Sr3Cd2Zn4Ga6 [I4/mmm] by DFT (r2SCAN) => heat of formation -0.41 eV/atom
LuCuBeP2 [P-3m1], no spin by DFT (r2SCAN) => heat of formation -0.86 eV/atom
AsTe [P2_1/c] by vdW-DF-cx => heat of formation 0.07 eV/atom
molybdenum ferrite [Imma] by r2SCAN+U => heat of formation -1.72 eV/atom